## trigonal YOF, yttrium-site nickel
HSE06 results
nearest-neighbour Ni–O distance, charge state +3: 1.84 Å
displacement of Ni from the lattice site in charge state +3: 0.71 Å
nearest-neighbour Ni–O distance, charge state +2: 2.00 Å
displacement of Ni from the lattice site in charge state +2: 0.61 Å
nearest-neighbour Ni–O distance, charge state 0: 1.87 Å
displacement of Ni from the lattice site in charge state 0: 0.58 Å

## an O vacancy near the interface of SiO2 on Si0.5Ge0.5(001) strained to Si, 0.4 Å into the amorphous SiO2 from interface 1, at a site bonded to 2 Si
HSE06 results
remark: one site in one model; shallow levels aren't counted
stable charge from the valence band maximum to the conduction band minimum of Si₀.₅Ge₀.₅: 0.00 e

## bare (110)-oriented rutile SnO₂ surface, etch step *OH + *OH → *O + H2O(g) (H2O forming from OH and a neighbouring OH; once the site has reacted with 2 HF), cell area 1.29 nm²
HSE06-D3(BJ)//r²SCAN+rVV10 results
remark: not checked against measurements; a better way to the gas may need less; sensitive to the slab's thickness; the initial surface may have a lower form
overall barrier height (greatest energy of any state above any preceding one, desorption steps included): 3.57 eV

## Al(N(CH₃)₂)3Cl adsorbed on the Al/Ru-terminated RuAl(110) surface
optB88-vdW//rev-vdW-DF2 results
remark: the same calculation in rev-vdW-DF2 missed its lab check
E_form (ref. Al(s), CH₄(g), NH₃(g), HCl(g), H₂(g)): 0.48 eV

## bare Ge(001)-2×1 surface, reaction Si3H8(g) → Si3H7* + H* (dissociative adsorption) at the two atoms of one dimer (bare Ge and bare Ge), 2.56 nm² supercell
rev-vdW-DF2//r²SCAN+rVV10 results
remark: r2SCAN+rVV10 missed its lab check on barriers
activation barrier from the adsorbed state: 0.56 eV
transition-state energy relative to the separated reactants: -0.07 eV
backward reaction barrier: 1.46 eV
overall activation energy, largest rise from any state to a later one: 0.56 eV

## Nb adatom at a close-packed Ta(110) step
transition-state theory on PBEsol results
remark: the same calculation in r2SCAN+rVV10 missed its lab check on barriers
adatom jump rate per path on the terrace at 25 °C: 300000 s⁻¹
adatom jump rate per path on the terrace at 100 °C: 7.1e+06 s⁻¹
adatom jump rate per path on the terrace at 250 °C: 2.6e+08 s⁻¹
adatom jump rate per path on the terrace at 400 °C: 1.9e+09 s⁻¹

## β-Ga₂O₃ [C2/m], lithium-hydrogen pair (Li_Ga–Hᵢ), charge +1, spin 1, on the Ga site with 4 O at a mean 1.84 Å, about Cs symmetry, nucleus: Ga with 6 O at 1.93 to 2.07 Å, 2.0 Å from the atom with the most spin, mean of 2 alike
PBEsol on HSE06 geometries results
C_Q(⁶⁹Ga): 11.3 MHz
local spin population from Voronoi analysis: -0.005 electrons

## an extra C atom in amorphous W64B20N16, mean over cells, without zero-point energy
RPBE on rescaled r²SCAN geometries results
remark: not checked against measurements; a cell of the glass isn't fully settled; the settled glass's own saddles weren't calculated, which makes the barrier unsure; an unconverged hop may be higher; for H in metallic glasses such barriers are mostly above the measured ones; a learned potential made the glass
E_P per atom, from diamond: 2.21 eV

## non-crystalline In-Ga oxide of metal composition In:Ga = 1:2, O atom (bonded to 2 In and 1 Ga; 2.69 Å from the defect) at interstitial H (charge +1; as a hydroxyl; nearest metals Ga at 2.2 Å, Ga at 2.4 Å, Ga at 2.5 Å, In at 2.9 Å and Ga at 3.3 Å)
LAK on r²SCAN geometries results
remark: such values missed their lab check; a learned potential made the glass
¹⁷O QCC (C_Q): 5.56 MHz

## ZrSi₂ [Cmcm], free-standing wire, 1.32 nm across and running along [100],, 30 atoms per unit cell, composition Zr₁₀Si₂₀
r2SCAN results
remark: partly reconstructed from the ideal cut
DOS at E_F: 0.384 states/(eV atom)

## bulk SiGe (F-43m) in which 1.56% of the germanium sites are occupied by zinc (impurity density 3.7×10²⁰ cm⁻³), ordered alloy supercell, periodic charge-neutral doping, pristine r2SCAN lattice constants, SOC not included
TASK on r²SCAN geometries results
remark: not checked against measurements
E_V − E_F: 0.266 eV
distance of the Fermi level below the bottom of the conduction band: 1.226 eV

## sphalerite (ZnS), antisite sulfur on the zinc sublattice, μ_tot(q = +1) = 1 μB, μ_tot(q = 0) = 0 μB
HSE06 + one-dimensional multiphonon theory results
remark: the carrier changes its orbital on the way; from an extrapolated curve; such values missed their lab check badly, and real capture can be far faster
hole capture cross section by direct multiphonon emission at 300 K for the defect in charge state 0: 1.1e-14 cm²
hole capture cross section by direct multiphonon emission at 150 K for the defect in charge state 0: 1.7e-14 cm²
hole capture cross section by direct multiphonon emission at 450 K for the defect in charge state 0: 7.8e-15 cm²
nonradiative hole capture coefficient at 300 K, direct multiphonon emission, for a centre initially in charge state 0: 1.2e-07 cm³/s
E_a of the hole-capture cross-section σ_p(T) around 300 K (initial charge state q = 0): -0.02 eV

## aqueous reaction in which H₃PO₄ breaks the Sn-O bond of the Sn(CH₃)(OH)₂-OSn(OH)₂CH₃ cluster (a model for a tin-oxo metal oxide resist), 3 added explicit waters, c(etchant) = 1 mol/L, via initial addition of the new group to the metal
r²SCAN-D4/SMD//B3LYP-D4 results
remark: this method missed its lab check; a deeper minimum may come first, from which it would be higher; rough, as its top isn't a saddle; the metal has fewer neighbors than in many solids, so may react far more easily than its film; the metal may hold too few waters; ωB97M-V's barriers on metals are below measured ones; forms with a further bridge, which can be much lower, were left out
ΔG‡(25 °C, largest rise from reactants or any earlier minimum): 30.9 kJ mol⁻¹
log₁₀(k_TST/s⁻¹) per bond (25 °C, [etchant] = 1 M): 7.4

## wurtzite GaN [P6₃mc], germanium-lithium pair (Ge_Ga–Li_Ga), charge 0, spin 1/2, about Cs symmetry, nucleus: Li with 3 N at 1.95 to 2.01 Å, part of the defect, 2.43 Å from the atom with the most spin
r²SCAN on HSE06 geometries results
a_iso(⁷Li): -7.34 MHz
⁷Li dipolar hyperfine coupling T (A∥ = a_iso + 2T): 2.29 MHz
⁷Li quadrupolar coupling constant C_Q: -0.38 MHz
local spin population from Voronoi analysis: 0.018 electrons

## antipolar Pbca ZrO₂ (211) slab in vacuum (5 cation layers), 10.1 × 5.3 × 5.1 Å cell setting, +1.5% equibiaxial strain, adsorbate-free
r²SCAN+rVV10 results
remark: not checked against measurements; it may have no barrier to the lower form; only metastable
σ_surf along the 7.43 Å cell vector (tension-positive convention): 3.14 N/m
tension-positive surface stress at right angles to the cell's 7.43 Å side: 3.40 N/m
absolute in-plane shear surface stress parallel to the 7.43 Å cell edge: 0.03 N/m

## reaction (MeCp)* → cyclo[C(CH3)CHCCHCH]* + H* on Al-terminated D023-ZrAl3(110)
harmonic transition-state theory on optB88-vdW//rev-vdW-DF2 results
remark: the same calculation in rev-vdW-DF2 missed its lab check on barriers
log10 k_fwd (s⁻¹) at 200 °C: 0.2
log10 k_fwd (s⁻¹) at 300 °C: 2.4
log10 k_fwd (s⁻¹) at 400 °C: 4.0
log10(k_rev/s⁻¹) at 300 °C, per site at unit coverages: 3.9

## a shorted capacitor of polar (Pca21) Hf0.5Zr0.5O2 (001) between Ta-ended TaN(111) electrodes, 8 cation planes thick, ordered alloy, rock-salt TaN strained to fit the film, abrupt single-domain model, polarization counted from cubic fluorite, with 1/2 O removed for each outermost cation at its top interface, polarized toward the top interface
RPBE on r²SCAN+rVV10 geometries results
remark: not checked against measurements; an electrode reconstructed
through-thickness electric field in the film (positive along P, negative against it): -1.9 MV/cm

## bulk GaAs (F-43m) in which 3.12% of the gallium sites are occupied by calcium (impurity density 6.9×10²⁰ cm⁻³), periodic dopants in charge state q = 0, undoped lattice parameters from r2SCAN
r2SCAN results
remark: the same calculation in HSE06 missed its lab check
change in m_opt with SOC relative to without SOC (undoped host, RBA, matched hole density): 23 %

## single Co impurity atom in a bond-switched amorphous SiO₂ network at ordinary density, q = +2, E_F = E_g/2 above the VBM, average of the lowest-energy sites of all cells
r²SCAN+rVV10 on r²SCAN geometries results
remark: not checked against measurements; the glass is a bond-switching model
solution energy with bulk cobalt as the reference state: 3.77 eV
solution energy relative to a free Co atom: -1.12 eV

## non-crystalline Ga-Zn oxide of metal composition Ga:Zn = 1:1, Ga atom (neighbours O at 1.83, 1.84, 1.86 and 1.95 Å; nearest metal Zn at 2.77 Å; 4.62 Å from the defect) at an O vacancy holding one H (charge 0; as H on metal; the missing O was bonded to 1 Ga and 2 Zn; nearest metals Ga at 1.7 Å, Zn at 2.0 Å, Zn at 2.1 Å, Ga at 2.9 Å and Zn at 3.3 Å)
LAK on r²SCAN geometries results
remark: not checked against measurements; a learned potential made the glass; it may ionize in a larger cell; the isotropic part lacks core polarization; this form is never the stable one in HSE06
isotropic hyperfine parameter for ⁶⁹Ga: 79.5 MHz
⁶⁹Ga principal hyperfine coupling (smallest in magnitude): 77.7 MHz
⁶⁹Ga hyperfine principal value (intermediate in magnitude): 78.0 MHz
largest-magnitude ⁶⁹Ga A-tensor principal component: 83.0 MHz

## α-cristobalite SiO₂(101) with a single-silanol density of 4.9 nm⁻², reaction O-AlMe(OiPr)* + H2O2 → O-Al(OMe)(OiPr)* + H2O (oxidant's insertion; following O-H* + AlMe2(OiPr) → O-AlMe(OiPr)* + CH4; the grafted Al is bonded to one O and one OH of the surface), cell area 1.63 nm²
HSE06-D3(BJ)//r²SCAN+rVV10 with a CCSD(T) cluster correction results
remark: not checked against measurements
binding energy of the reactant to the surface (negative if bound): -0.81 eV
ΔE_rxn (separated reactants → separated products): -3.85 eV
reaction energy from isolated reactants to adsorbed products (before desorption): -4.32 eV
energy cost of releasing the product molecule from the surface into the gas phase: 0.47 eV

## gaseous LaCl2(OEt), name: dichloro(ethoxo)lanthanum
ωB97X-D3(BJ) results
zero point energy (ZPE): 1.954 eV

## ferroelectric orthorhombic HfO₂, hafnium-site scandium, defect charge 0, electron spin 1/2, point symmetry ~C1
HSE06 results
remark: a lower, rearranged state exists; the electron may be partly the host's own
integrated spin density summed over all Hf sites: -0.03 electrons
integrated spin density summed over all O sites: 1.04 electrons
integrated spin density summed over all Sc sites: -0.01 electrons

## CH₃N(CH₂)CH₃(a) → CH₃N(CH₂)CH₂(a) + H(a) on the Al-terminated (100) face of NiAl
rev-vdW-DF2 results
remark: this method missed its lab check
forward activation barrier from the adsorbed reactant: 1.08 eV